Simulation summary

compound	case	theory	result	measured
chalcopyrite copper indium ditelluride	using the r2SCAN-rVV10 relaxed structure	CAM-B3LYP	computed minimum direct energy gap 3.28 eV	band gap = 0.95 eV (chalcopyrite, 298 K)
wurtzite aluminium nitride	-	revPBE+D3	cell length a 3.102 Å; c-axis lattice parameter 4.964 Å	a = 3.112 Å (wurtzite)